Calculated properties

| compound | symmetry | system | theory | remark | result |
|---|---|---|---|---|---|
| orthorhombic SrCaBi6 | Cmmm | Cmmm-ordered | MACE-MPA-0 (machine-learned potential) | - | shear modulus (Hill average) 9.97 GPa; Young's modulus (Hill average) 27.77 GPa; highest zone-centre vibration of the computed cell 124.4 cm⁻¹; energy relative to the P4/mmm order 0.261 meV/atom; Poisson's ratio (Hill average) 0.393; longitudinal speed of sound in a polycrystal 2.522 km/s |
| LuIn2BiTe4 | P2/m | on the lattice of LaIn2BiTe4 | PET-OMat-S (machine-learned potential) | - | shear modulus (Hill average) 15.11 GPa; Young's modulus (Hill average) 36.66 GPa; Poisson's ratio (Hill average) 0.213; longitudinal speed of sound in a polycrystal 2.546 km/s; transverse speed of sound in a polycrystal 1.538 km/s; elastic Debye temperature 152.6 K |
| Mg2Ge2NSb3 | C2 | - | PET-MAD-S 1.6 (machine-learned potential) | - | shear modulus (Hill average) 21.73 GPa; Young's modulus (Hill average) 57.30 GPa; Poisson's ratio (Hill average) 0.318; longitudinal speed of sound in a polycrystal 4.107 km/s; transverse speed of sound in a polycrystal 2.121 km/s; elastic Debye temperature 243.0 K |
| K2CuAgHf2O6 | Amm2 | - | SevenNet-0 (machine-learned potential) | - | shear modulus (Hill average) 26.87 GPa; Young's modulus (Hill average) 68.64 GPa; Poisson's ratio (Hill average) 0.277; longitudinal speed of sound in a polycrystal 3.879 km/s; transverse speed of sound in a polycrystal 2.153 km/s; elastic Debye temperature 278.9 K |
| cubic Ag7Pb | Fm-3m | - | SevenNet-0 (machine-learned potential) | - | shear modulus (Hill average) 14.24 GPa; Young's modulus (Hill average) 40.17 GPa; elastic constant C11 88.88 GPa; elastic constant C12 68.25 GPa; elastic constant C44 17.66 GPa; Poisson's ratio (Hill average) 0.411 |
| monoclinic Co3Ag3Cu | Cm | - | MACE-MPA-0 (machine-learned potential) | - | shear modulus (Hill average) 34.56 GPa; Young's modulus (Hill average) 94.70 GPa; Poisson's ratio (Hill average) 0.370; longitudinal speed of sound in a polycrystal 4.237 km/s; transverse speed of sound in a polycrystal 1.925 km/s; elastic Debye temperature 265.9 K |
| rhombohedral Fe6ZnSi | R-3m | - | PET-OMat-S (machine-learned potential) | - | shear modulus (Hill average) 57.59 GPa; Young's modulus (Hill average) 146.4 GPa; elastic constant C11 240.8 GPa; elastic constant C12 50.29 GPa; elastic constant C13 18.09 GPa; elastic constant C33 305.7 GPa |
| triclinic MgGa2S2Se2 | P1 | - | PET-OMat-S (machine-learned potential) | - | shear modulus (Hill average) 19.77 GPa; Young's modulus (Hill average) 49.91 GPa; Poisson's ratio (Hill average) 0.262; longitudinal speed of sound in a polycrystal 4.064 km/s; transverse speed of sound in a polycrystal 2.307 km/s; elastic Debye temperature 262.4 K |
| Pt2Pb5 | R-3m | on the lattice of Pt2Sn5 | PET-OMAD-S (machine-learned potential) | - | shear modulus (Hill average) 16.99 GPa; Young's modulus (Hill average) 48.70 GPa; elastic constant C11 141.2 GPa; elastic constant C12 110.4 GPa; elastic constant C13 111.9 GPa; elastic constant C33 147.8 GPa |
| trigonal Ga2In2As3Sb | P3m1 | - | HISS | - | shear modulus (Hill average) 37.69 GPa; Young's modulus (Hill average) 94.80 GPa; elastic constant C11 118.4 GPa; elastic constant C12 42.73 GPa; elastic constant C13 30.55 GPa; elastic constant C33 142.4 GPa |
| cubic NaCaCoH6 | F-43m | - | PBEsol | - | shear modulus (Hill average) 33.22 GPa; Young's modulus (Hill average) 80.68 GPa; elastic constant C11 91.37 GPa; elastic constant C12 24.97 GPa; elastic constant C44 33.23 GPa |
| monoclinic Cd2SnGeP2Bi2 | C2 | - | PET-OMat-S (machine-learned potential) | - | shear modulus (Hill average) 15.20 GPa; Young's modulus (Hill average) 40.54 GPa; Poisson's ratio (Hill average) 0.334; longitudinal speed of sound in a polycrystal 3.167 km/s; transverse speed of sound in a polycrystal 1.583 km/s; elastic Debye temperature 168.9 K |
| trigonal CsLiGeF6 | P312 | - | PBEsol | - | shear modulus (Hill average) 12.44 GPa; Young's modulus (Hill average) 32.50 GPa; elastic constant C11 44.97 GPa; elastic constant C12 19.33 GPa; elastic constant C13 17.91 GPa |
| orthorhombic MgVO3 | Cmcm | - | SevenNet-0 (machine-learned potential) | - | shear modulus (Hill average) 24.90 GPa; Young's modulus (Hill average) 69.01 GPa; Poisson's ratio (Hill average) 0.385; longitudinal speed of sound in a polycrystal 6.883 km/s; transverse speed of sound in a polycrystal 2.972 km/s; elastic Debye temperature 409.8 K |
| wurtzite magnesium telluride | - | - | PET-MAD-S 1.6 (machine-learned potential) | - | shear modulus (Hill average) 13.41 GPa; Young's modulus (Hill average) 35.67 GPa; elastic constant C11 54.09 GPa; elastic constant C12 27.36 GPa; elastic constant C13 23.19 GPa; elastic constant C33 59.32 GPa |
| tetragonal Cd3Hg2S3Te2 | I-4m2 | - | PET-OMAD-S (machine-learned potential) | - | shear modulus (Hill average) 11.99 GPa; Young's modulus (Hill average) 33.33 GPa; elastic constant C11 79.19 GPa; elastic constant C12 29.99 GPa; elastic constant C13 44.09 GPa; elastic constant C33 59.39 GPa |
| orthorhombic MgAg2SnTe3Se | Amm2 | ordered, space group Cm, 42% unlike pairs | PET-OMat-S (machine-learned potential) | - | shear modulus (Hill average) 11.79 GPa; Young's modulus (Hill average) 31.99 GPa; highest zone-centre vibration of the computed cell 253.5 cm⁻¹; energy relative to the Cm order with 50% unlike pairs 6.451 meV/atom; Poisson's ratio (Hill average) 0.356; longitudinal speed of sound in a polycrystal 3.190 km/s |
| Pt2AgIn4 | R-3m | on the lattice of Ni2AgIn4 | MACE-MPA-0 (machine-learned potential) | - | shear modulus (Hill average) 13.61 GPa; Young's modulus (Hill average) 39.31 GPa; elastic constant C11 117.6 GPa; elastic constant C12 110.2 GPa; elastic constant C13 107.0 GPa; elastic constant C33 201.8 GPa |
| orthorhombic Sr2ZnPBi | Cmc2_1 | - | PET-MAD-S 1.6+D3(BJ) (machine-learned potential) | - | shear modulus (Hill average) 25.73 GPa; Young's modulus (Hill average) 64.31 GPa; Poisson's ratio (Hill average) 0.249; longitudinal speed of sound in a polycrystal 3.700 km/s; transverse speed of sound in a polycrystal 2.138 km/s; elastic Debye temperature 231.7 K |
| orthorhombic In2Al3P4Sb | Imm2 | in the In2Al3As4Sb lattice | PET-OMat-S (machine-learned potential) | - | shear modulus (Hill average) 33.83 GPa; Young's modulus (Hill average) 79.09 GPa; Poisson's ratio (Hill average) 0.169; longitudinal speed of sound in a polycrystal 4.994 km/s; transverse speed of sound in a polycrystal 3.152 km/s; elastic Debye temperature 343.7 K |
| rhombohedral W2GaC | R-3m | - | SevenNet-0 (machine-learned potential) | doubtful: it relaxed to a cell whose proportions differ from the given one's by over 8% | shear modulus (Hill average) 62.51 GPa; Young's modulus (Hill average) 172.7 GPa; elastic constant C11 323.3 GPa; elastic constant C12 169.3 GPa; elastic constant C13 209.5 GPa; elastic constant C33 397.8 GPa |
| orthorhombic V3Pb | Cmcm | - | PET-OMAD-S (machine-learned potential) | - | shear modulus (Hill average) 62.33 GPa; Young's modulus (Hill average) 160.2 GPa; Poisson's ratio (Hill average) 0.285; longitudinal speed of sound in a polycrystal 4.652 km/s; transverse speed of sound in a polycrystal 2.551 km/s; elastic Debye temperature 338.8 K |
| triclinic Y4Ta2O11 | P-1 | - | SevenNet-0 (machine-learned potential) | - | shear modulus (Hill average) 69.77 GPa; Young's modulus (Hill average) 183.4 GPa; Poisson's ratio (Hill average) 0.314; longitudinal speed of sound in a polycrystal 6.181 km/s; transverse speed of sound in a polycrystal 3.217 km/s; elastic Debye temperature 456.4 K |
| Sc2Ag2Cu2InGa | P-4m2 | - | PBEsol | doubtful | shear modulus (Hill average) 33.92 GPa; Young's modulus (Hill average) 92.14 GPa; Poisson's ratio (Hill average) 0.358; longitudinal speed of sound in a polycrystal 4.447 km/s; transverse speed of sound in a polycrystal 2.090 km/s; elastic Debye temperature 275.1 K |
| trigonal Mg2Y3Al | P-3m1 | in the Mg2Y3In lattice | PET-OMat-S (machine-learned potential) | - | shear modulus (Hill average) 27.76 GPa; Young's modulus (Hill average) 68.07 GPa; elastic constant C11 89.52 GPa; elastic constant C12 22.29 GPa; elastic constant C13 12.42 GPa; elastic constant C33 99.52 GPa |
| C14H14N4Se4 | P-1 | - | rVV10 | - | shear modulus (Hill average) 5.15 GPa; Young's modulus (Hill average) 14.01 GPa; Poisson's ratio (Hill average) 0.361 |
| orthorhombic Sr2Rh2Fe | Immm | - | PET-OMat-S (machine-learned potential) | not the ground state | shear modulus (Hill average) 27.11 GPa; Young's modulus (Hill average) 70.76 GPa; Poisson's ratio (Hill average) 0.305; longitudinal speed of sound in a polycrystal 3.885 km/s; transverse speed of sound in a polycrystal 2.057 km/s; elastic Debye temperature 241.9 K |
| tetragonal Co5Cu2Ag7 | P4/mmm | - | MACE-MPA-0 (machine-learned potential) | - | shear modulus (Hill average) 46.68 GPa; Young's modulus (Hill average) 123.8 GPa; elastic constant C11 223.6 GPa; elastic constant C12 58.92 GPa; elastic constant C13 92.22 GPa; elastic constant C33 143.0 GPa |
| monoclinic BiAsTe3 | C2/m | - | rVV10 | - | shear modulus (Hill average) 18.45 GPa; Young's modulus (Hill average) 46.88 GPa; Poisson's ratio (Hill average) 0.271 |
| AgSbSe | Pnma | - | PET-OMat-S (machine-learned potential) | - | shear modulus (Hill average) 9.98 GPa; Young's modulus (Hill average) 27.41 GPa; Poisson's ratio (Hill average) 0.373; longitudinal speed of sound in a polycrystal 2.951 km/s; transverse speed of sound in a polycrystal 1.328 km/s; elastic Debye temperature 143.2 K |
| Co4Hf2Si3Ge | Amm2 | - | PET-OMat-S (machine-learned potential) | - | shear modulus (Hill average) 90.64 GPa; Young's modulus (Hill average) 232.8 GPa; Poisson's ratio (Hill average) 0.284; longitudinal speed of sound in a polycrystal 5.739 km/s; transverse speed of sound in a polycrystal 3.152 km/s; elastic Debye temperature 437.8 K |
| orthorhombic RhCu2 | Cmcm | in the NiCu2 lattice | MACE-MPA-0 (machine-learned potential) | - | shear modulus (Hill average) 76.06 GPa; Young's modulus (Hill average) 210.9 GPa; Poisson's ratio (Hill average) 0.387; longitudinal speed of sound in a polycrystal 6.114 km/s; transverse speed of sound in a polycrystal 2.630 km/s; elastic Debye temperature 391.1 K |